We ran HSE06 on Sr2PdLiN (P4/mmm) (remark: doubtful) and found that its calculated energy band gap is 0.24 eV.

When ZnTl2La3 (P-3m1) is calculated with PET-OMat-S (machine-learned potential), the K_0 is 42 GPa.

When Nb2MoRu9 (P-3m1) is calculated with SevenNet-0 (machine-learned potential), the K_0 is 268 GPa.

When Pd5PtSn2 (I4/mmm) is calculated with SevenNet-0 (machine-learned potential), the K_0 is 152 GPa.